bare Ni(111), surface Ni atom (bonded to 9 Ni, and to 2 C and Mo of the adsorbate; 0.1 Å above the adsorbate-free surface's top heavy atom) beside reacted Mo(CO)6 (split into C5MoO5 (on Ni) and CO (on Ni)), coverage 1.20 per nm² by RPBE ΔSCF on r2SCAN+rVV10 geometries (remark: its lab check passed, but had no case like this; its calibration, in a metal, may not carry over; other products may be lower; about the mean of a spin-split line) -> Ni 2p3/2 core-level binding energy relative to E_F (calibrated against one experimental peak) 852.15 eV